Crystal  Symmetry  Case  Method  Remark  Result
zinc-blende SiGe  F-43m  Au_Si, an ordered alloy, charge +1, spin 1, about C1 symmetry, nucleus: Si with 4 Ge at 2.39 to 2.40 Å, 3.96 Å from the atom with the most spin  HSE06 hybrid DFT  the ground state is unsure; the isotropic part lacks core polarization  Si-29 contact hyperfine constant -3.84 MHz; ²⁹Si anisotropic hyperfine parameter b (with A∥ = a + 2b) -2.10 MHz
Hf(NMe2)4 adsorbed on a free monolayer of MoSe2  -  coverage 0.66 per nm², intact  r2SCAN+rVV10  not checked against measurements  adsorption energy E_ads (negative = exothermic) -0.72 eV
baddeleyite (ZrO2)  -  Au_Zr, total magnetic moment 1 μB for q = -2 and 0 μB for q = -3, metastable configuration at q = -3  DD-r2SCAN  such values missed their lab check  Eem for electron capture at q = -2 (vertical, if radiative) 0.58 eV; vertical optical transition energy for electron ionization at q = -3 3.46 eV
Si2CN4  Aea2  Ag_Si  HSE06 hybrid DFT  -  zero-phonon transition energy for hole capture by the q = -3 defect 3.59 eV; reorganisation energy λ for hole capture by a centre of charge -3 0.68 eV; average phonon energy ⟨ħω⟩ for hole trapping at a defect of charge -3 93 meV; classical activation energy for non-radiative capture of a hole by the defect with charge -3 3.14 eV; luminescence peak if a centre of charge -3 captures a hole radiatively 2.91 eV; 300 K emission peak width (FWHM) for capture of a VBM hole by the -3 charge state 0.61 eV
reaction HfCp2NCl* + H* → HfCp2N* + HCl* on Hf/N-terminated HfN(100)  -  -  harmonic transition-state theory on optB88-vdW//rev-vdW-DF2  the same calculation in rev-vdW-DF2 missed its lab check on barriers; a much lower path may exist; only an estimate, as no saddle converged; a reactant or product has no intact minimum  log10 of the forward rate constant in s⁻¹ at 200 °C, per site at unit coverages -24.6; log10 of the forward rate constant in s⁻¹ at 300 °C, per site at unit coverages -18.0; log10 of the forward rate constant in s⁻¹ at 400 °C, per site at unit coverages -13.3
sphalerite-type CdTe  -  V_Cd, spin magnetic moments of 0 and 1 μB in charge states 0 and -1, respectively  DD-r2SCAN  one charge is never the lowest (negative U); one vibration describes it poorly; such barriers missed their lab check, and real ones can be far lower  height of the crossing point above the initial-state minimum in the configuration coordinate diagram, electron capture at q = 0 0.05 eV
(101) face of α-cristobalite (SiO2) bearing 4.9 single silanols (≡Si–OH) per square nanometre  -  reaction O-SiH3* + H2Se → O-SiH2(SeH)* + H2 (co-reactant's ligand exchange; following O-H* + SiH3(NiPr2) → O-SiH3* + HNiPr2; the grafted Si is bonded to one O of the surface), calculated in a cell of 1.63 square nanometers  HSE06-D3(BJ)//r2SCAN+rVV10 with a CCSD(T) cluster correction  r2SCAN+rVV10 missed its lab check on barriers  Ea (from the adsorbed state) 1.95 eV; energy of the transition state with respect to the infinitely separated reactants 1.49 eV; backward activation energy from the adsorbed product complex 2.31 eV
the gas-phase dissociation Cr(CO)5(PF3) → Cr(CO)4(PF3) + CO  -  -  ωB97M-V//ωB97X-D3(BJ)  not checked against measurements  ΔE_diss(0 K) 1.70 eV
Cu  Fm-3m  beryllium diffusion by exchange with a vacancy, replacing copper, with a copper-site vacancy as its partner  r2SCAN meta-GGA  -  Bader charge of Be in the lowest-energy configuration 1.28 e; Be magnetic moment in the lowest-energy configuration 0 μB; defect-induced volume change upon relaxation, lowest-energy state -6.7 Å3; closest Be-Cu contact in the lowest-energy structure 2.48 Å
InGaZnO4  P2/m  Li_Zn–F_i complex, Ga and Zn ordered in rows, charge -1, spin 1/2, about C1 symmetry, nucleus: F with 1 Li at 1.80 Å, 1 Ga at 1.87 Å and 1 Zn at 2.13 Å, part of the defect, 2.19 Å from the atom with the most spin  r2SCAN on HSE06 geometries  -  Voronoi spin population of the atom 0.073 electrons
P-4m2 phase of GaAlAs2 with selenium substituted for 3.12% of its arsenic atoms (6.8×10²⁰ dopants per cm³)  -  neutral dopants arranged periodically in an ordered alloy, fixed undoped r2SCAN cell, without spin-orbit interaction  TASK on r2SCAN geometries  not checked against measurements  Fermi energy referenced to the CBM (RBA, dopant-free host, same electron density) 0.464 eV; N(EF) of the undoped host with rigid bands filled to the same electron concentration 4.3e+21 per eV per cm³
SrHfO3 (perovskite, 8 f.u.) with In-for-Hf substitution (×1) and interstitial H (×1)  -  lowest-energy configuration found, zero stress, space group P1, pseudocubic axes with a ≤ b ≤ c  DFT-LDA  the same calculation in r2SCAN+rVV10 missed its lab check  soft-mode wavenumber along a 236 cm-1; soft phonon frequency for polarization along b 206 cm-1; ω_soft (E ∥ c) 190 cm-1; fraction of the a-axis ionic permittivity due to the soft mode 0.12; soft-mode fraction of the ionic dielectric constant along b 0.12; soft-mode fraction of the ionic dielectric tensor component ε_ion,cc 0.27